Relaxed structures from a DFT study of a Si dangling bond (backed by two Si and one Ge, a model of the Pb1 centre) near the interface of SiO2 on Si0.75Ge0.25(001) strained to Si

They can include metastable forms and reference structures, such as a clean host or a free molecule. Learned potentials proposed many of the starting structures, and made any amorphous part.

A reaction's end (Ge20H6O69Si113, charge -1, net moment 1 μB), relaxed in r2SCAN:
208
Lattice="10.8886 0 0 0 10.8886 0 0.5327 0.1803 30.2467" pbc="T T T"
O 2.826 8.212 0.136
O 8.338 2.723 0.236
Si 4.417 4.127 0.646
Si 1.671 7.12 0.6
Si 3.945 9.33 0.635
Si 1.302 1.301 0.718
Si 7.264 1.582 0.769
Si 9.449 3.789 0.844
Si 7.47 7.395 0.771
Si 9.157 9.117 0.753
Si 2.823 5.428 1.845
Si 5.589 8.218 1.943
Si 2.839 0.05 1.973
Si 8.335 5.534 1.972
Si 0.106 8.216 1.971
Si 5.696 2.784 2.059
Si 8.302 10.861 2.096
Si 0.054 2.616 2.179
Si 4.224 1.419 3.325
Si 1.514 4.079 3.313
Si 4.21 6.794 3.258
Si 1.482 9.564 3.346
Si 7.014 4.164 3.402
Si 9.71 6.821 3.378
Si 6.863 9.561 3.408
Si 9.616 1.293 3.524
Si 2.878 8.182 4.648
Si 2.884 2.772 4.701
Ge 5.536 5.457 4.74
Si 8.305 8.198 4.698
Ge 5.511 0.028 4.785
Si 8.315 2.769 4.778
Ge 0.143 5.413 4.755
Ge 0.128 10.829 4.839
Ge 1.528 1.409 6.148
Ge 1.542 6.842 6.126
Ge 6.954 6.854 6.143
Si 4.156 9.505 6.138
Ge 6.935 1.42 6.174
Si 4.193 4.086 6.153
Si 9.664 4.065 6.181
Si 9.611 9.482 6.186
Si 5.542 2.763 7.542
Si 2.869 5.446 7.534
Si 8.303 5.431 7.514
Si 5.54 8.199 7.521
Si 10.999 8.156 7.521
Si 2.845 10.873 7.523
Si 8.292 10.886 7.536
Si 11.012 2.73 7.551
Si 4.18 1.385 8.863
Si 9.633 1.375 8.905
Si 1.514 4.07 8.886
Si 6.949 4.084 8.889
Si 4.2 6.837 8.899
Si 9.646 6.797 8.873
Si 1.477 9.513 8.875
Si 6.917 9.536 8.886
Si 8.289 8.162 10.209
Si 2.875 2.737 10.261
Si 8.294 2.746 10.277
Ge 5.562 5.434 10.277
Ge 10.995 5.401 10.259
Si 2.844 8.201 10.26
Ge 5.517 10.908 10.258
Ge 10.983 10.853 10.281
Si 9.586 9.468 11.639
Ge 1.523 1.368 11.668
Ge 6.887 1.417 11.694
Si 4.209 4.063 11.686
Si 9.646 4.061 11.694
Ge 1.508 6.792 11.664
Ge 6.968 6.831 11.686
Si 4.154 9.566 11.672
Si 11.024 2.714 13.035
Si 10.924 8.1 12.995
Si 5.541 8.233 12.984
Si 8.215 10.816 12.975
Si 2.901 5.423 13.057
Si 8.324 5.424 13.083
Si 2.847 10.897 13.122
Si 5.522 2.777 13.15
Si 9.595 1.283 14.241
Si 1.408 9.425 14.303
Si 1.542 4.05 14.395
Si 4.255 6.882 14.36
Si 6.866 9.524 14.416
Si 4.17 1.416 14.547
Si 6.965 4.128 14.49
Si 9.633 6.797 14.485
Si 10.882 10.742 15.574
Si 8.36 2.644 15.691
Si 2.793 8.153 15.69
Ge 11.076 5.406 15.804
Ge 5.756 5.732 15.83
Si 8.257 8.215 15.79
Si 3.011 2.968 15.929
Ge 5.565 10.914 15.894
O 1.058 0.869 16.305
Si 10.063 3.611 16.97
Si 7.285 1.157 17.143
Si 4.193 4.596 17.069
Si 1.802 6.568 17.109
Si 3.945 9.606 17.087
Si 9.402 9.75 17.082
Si 0.798 2.003 17.432
O 2.306 2.619 17.436
Ge 6.924 7.176 17.487
O 3.015 5.599 17.645
O 8.356 10.901 17.648
H 3.018 10.527 17.803
O 5 3.971 18.343
H 9.634 3.978 18.332
O 1.095 7.212 18.432
O 9.98 8.967 18.412
O 6.793 2.006 18.454
Si 5.331 8.562 18.602
O 11.202 1.221 18.768
Si 6.306 3.408 19.098
O 7.532 4.477 19.144
O 9.58 6.416 19.185
Si 10.621 7.672 19.156
Si 7.995 6.033 19.366
O 5.931 9.853 19.455
O 4.75 7.535 19.76
Si 10.915 1.242 20.35
O 5.833 3.126 20.605
O 9.324 1.181 20.714
O 11.031 8.138 20.653
O 0.659 2.607 20.912
Si 5.635 10.413 20.949
O 4.647 0.799 21.012
O 7.74 6.336 20.961
O 0.695 10.781 20.968
O 3.249 2.972 21.25
Si 4.558 7.676 21.365
Si 4.712 2.353 21.464
O 1.585 4.973 21.632
Si 10.928 9.44 21.605
O 7.033 10.895 21.577
O 3.034 7.275 21.723
Si 8.59 0.258 21.839
Si 1.774 3.353 21.8
O 4.923 9.207 21.777
O 9.349 9.717 21.868
O 5.517 6.683 22.197
Si 7.016 6.123 22.399
Si 2.327 6.08 22.552
O 6.992 4.563 22.861
O 5.214 2.537 22.997
O 0.788 9.165 23.002
O 8.739 0.979 23.271
O 1.515 2.841 23.308
O 3.473 5.255 23.345
O 7.706 6.978 23.593
O 1.335 6.695 23.662
Si 6.21 3.513 23.828
H 1.965 3.256 24.052
Si 0.664 8.07 24.18
O 10.015 7.761 24.481
Si 8.1 1.222 24.727
O 7.215 2.577 24.676
O 5.346 4.378 24.89
Si 3.925 5.135 24.883
Si 8.579 7.232 24.933
O 7.196 10.816 25.145
O 2.754 4.226 25.548
O 4.053 6.595 25.549
O 1.363 8.624 25.507
O 9.334 1.454 25.743
O 8.725 5.828 25.742
O 7.954 8.38 25.899
O 5.44 8.851 25.949
H 2.83 10.606 26.067
Si 6.887 9.576 26.155
O 0.766 2.714 26.388
Si 4.547 7.68 26.651
Si 2.144 9.452 26.657
Si 10.163 2.255 26.872
Si 2.042 3.59 26.855
O 9.358 3.628 27.206
Si 8.976 5.209 27.221
O 3.248 8.416 27.28
O 3.126 2.639 27.575
O 5.295 4.176 27.647
O 6.934 10.207 27.65
O 1.636 4.809 27.82
O 5.407 6.853 27.755
O 1.088 9.982 27.762
O 10.194 6.05 27.91
O 5.38 1.468 27.964
O 10.355 1.211 28.099
O 7.608 5.383 28.053
Si 4.58 2.841 28.254
Si 6.026 5.467 28.334
Si 6.162 0.257 28.727
Si 0.584 5.56 28.793
Si 11.035 10.793 28.802
O 9.931 9.776 29.416
O 1.385 6.766 29.507
O 5.109 10.218 29.533
H 7.716 7.338 29.582
O 7.23 0.966 29.7
O 4.436 3.138 29.838
O 10.912 4.484 29.845
O 5.77 5.386 29.935
H 2.358 2.445 29.993
O 0.998 0.374 30.082

A reaction's end (Ge20H6O69Si113, charge -1, net moment 1 μB), relaxed in r2SCAN:
208
Lattice="10.8886 0 0 0 10.8886 0 0.5327 0.1803 30.2467" pbc="T T T"
O 2.832 8.212 0.132
O 8.348 2.723 0.233
Si 4.418 4.126 0.646
Si 1.676 7.12 0.596
Si 3.952 9.329 0.633
Si 1.307 1.3 0.718
Si 7.272 1.583 0.763
Si 9.46 3.789 0.841
Si 7.476 7.394 0.766
Si 9.163 9.115 0.75
Si 2.828 5.43 1.844
Si 5.597 8.219 1.94
Si 2.849 0.052 1.97
Si 8.345 5.536 1.967
Si 0.114 8.22 1.967
Si 5.706 2.787 2.055
Si 8.31 10.862 2.09
Si 0.064 2.619 2.178
Si 4.235 1.422 3.321
Si 1.523 4.082 3.313
Si 4.22 6.794 3.255
Si 1.492 9.568 3.343
Si 7.024 4.167 3.398
Si 9.72 6.823 3.373
Si 6.873 9.563 3.403
Si 9.625 1.293 3.518
Si 2.89 8.186 4.643
Si 2.897 2.777 4.699
Ge 5.549 5.462 4.736
Si 8.318 8.203 4.695
Ge 5.524 0.033 4.78
Si 8.329 2.773 4.772
Ge 0.155 5.42 4.751
Ge 0.139 10.836 4.835
Ge 1.539 1.416 6.144
Si 4.207 4.093 6.15
Ge 1.556 6.848 6.121
Ge 6.967 6.86 6.139
Si 4.169 9.511 6.133
Ge 6.949 1.426 6.167
Si 9.678 4.071 6.173
Si 9.625 9.489 6.182
Si 0.139 2.745 7.547
Si 5.56 2.77 7.537
Si 8.32 5.437 7.508
Si 2.885 5.457 7.529
Si 5.556 8.209 7.517
Si 11.016 8.163 7.516
Si 2.857 10.88 7.516
Si 8.309 10.897 7.531
Si 4.193 1.393 8.851
Si 9.649 1.39 8.898
Si 1.529 4.088 8.886
Si 6.968 4.092 8.884
Si 4.216 6.847 8.896
Si 9.664 6.803 8.866
Si 1.495 9.519 8.871
Si 6.934 9.547 8.881
Si 2.896 2.751 10.248
Si 8.31 8.171 10.198
Ge 5.525 10.917 10.247
Si 8.313 2.758 10.277
Ge 5.582 5.446 10.269
Ge 11.015 5.423 10.266
Si 2.863 8.209 10.264
Ge 11.004 10.869 10.267
Si 9.602 9.489 11.619
Ge 1.546 1.381 11.652
Ge 6.888 1.43 11.679
Si 4.224 4.081 11.674
Si 9.665 4.077 11.693
Ge 1.525 6.816 11.683
Ge 6.986 6.845 11.676
Si 4.173 9.577 11.674
Si 8.205 10.814 12.943
Si 11.046 2.715 13.018
Si 5.56 8.239 12.984
Si 10.951 8.162 13
Si 5.537 2.801 13.14
Si 2.917 5.423 13.06
Si 8.345 5.452 13.077
Si 2.871 10.923 13.116
Si 9.589 1.282 14.18
Si 1.44 9.48 14.335
Si 1.565 4.033 14.394
Si 4.274 6.884 14.357
Si 6.89 9.523 14.419
Si 4.2 1.429 14.544
Si 6.992 4.136 14.476
Si 9.667 6.835 14.461
Si 10.849 10.785 15.56
Si 8.437 2.676 15.651
Ge 11.086 5.401 15.746
Si 2.816 8.162 15.684
Ge 5.779 5.734 15.832
Si 8.283 8.219 15.808
Si 3.043 2.974 15.936
Ge 5.604 10.932 15.887
O 0.858 1.104 16.25
Si 7.321 1.215 17.113
Si 9.545 4.175 17.079
Si 4.206 4.621 17.083
Si 1.786 6.581 17.081
Si 3.983 9.612 17.068
Si 9.408 9.777 17.098
O 2.365 2.595 17.479
Ge 6.956 7.158 17.513
Si 0.889 1.977 17.573
O 2.998 5.606 17.627
O 8.375 10.947 17.647
H 10.786 3.169 17.677
H 3.034 10.536 17.761
O 6.805 2.066 18.413
O 5.007 4.034 18.38
O 1.085 7.233 18.405
O 9.989 9.006 18.436
Si 5.34 8.557 18.609
O 0.383 1.116 18.825
Si 6.293 3.419 19.136
Si 10.645 7.714 19.178
O 7.502 4.483 19.334
O 9.605 6.472 19.289
Si 8.03 6.029 19.419
O 5.925 9.841 19.481
O 4.721 7.533 19.752
Si 10.922 1.222 20.406
O 5.785 3.035 20.605
O 9.326 1.141 20.713
O 11.116 8.193 20.656
O 0.625 2.632 20.89
O 7.757 6.402 21.005
Si 5.636 10.373 20.986
O 4.617 0.731 21.088
O 0.726 10.817 21.092
O 3.21 2.91 21.279
Si 4.549 7.64 21.361
Si 4.677 2.297 21.497
O 1.589 4.968 21.615
O 7.038 10.867 21.598
O 3.02 7.269 21.736
Si 10.961 9.443 21.662
Si 1.744 3.351 21.804
O 4.957 9.148 21.811
Si 8.595 0.228 21.853
O 9.371 9.695 21.891
O 5.481 6.603 22.166
Si 6.996 6.105 22.405
Si 2.32 6.065 22.555
O 6.997 4.533 22.837
O 5.191 2.522 23.02
O 0.798 9.142 23.064
O 8.754 0.967 23.273
O 1.44 2.856 23.309
O 3.459 5.228 23.343
O 7.612 6.956 23.643
O 1.321 6.657 23.672
Si 6.21 3.501 23.821
H 1.911 3.244 24.054
Si 0.631 8.014 24.206
O 9.97 7.705 24.422
Si 8.106 1.214 24.727
O 7.216 2.564 24.669
O 5.359 4.384 24.88
Si 3.929 5.124 24.877
Si 8.544 7.207 24.941
O 7.206 10.804 25.141
O 2.767 4.208 25.549
O 4.051 6.589 25.534
O 1.277 8.523 25.579
O 9.337 1.451 25.746
O 8.711 5.809 25.754
O 7.966 8.373 25.916
O 5.449 8.843 25.942
H 2.764 10.535 25.969
Si 6.893 9.568 26.157
O 0.767 2.713 26.389
Si 4.55 7.672 26.637
Si 2.114 9.408 26.648
Si 10.167 2.25 26.875
Si 2.045 3.586 26.856
O 9.358 3.618 27.218
Si 8.973 5.197 27.233
O 3.252 8.41 27.266
O 3.122 2.633 27.585
O 5.291 4.17 27.646
O 6.936 10.206 27.648
O 5.41 6.845 27.741
O 1.641 4.813 27.812
O 1.111 9.988 27.774
O 10.192 6.044 27.914
O 5.38 1.464 27.962
O 10.363 1.205 28.1
O 7.607 5.371 28.069
Si 4.578 2.836 28.257
Si 6.023 5.461 28.333
Si 6.166 0.257 28.725
Si 0.59 5.56 28.79
Si 11.042 10.79 28.807
O 9.937 9.767 29.411
O 1.39 6.768 29.502
O 5.117 10.217 29.533
H 7.72 7.34 29.577
O 7.236 0.97 29.692
O 4.44 3.133 29.841
O 10.926 4.48 29.844
O 5.76 5.389 29.932
H 2.357 2.436 29.982
O 0.991 0.372 30.096
